Computed values

1. YHfCoGe2 (space group I-4m2): DFT-PBEsol E_form -0.61 eV atom⁻¹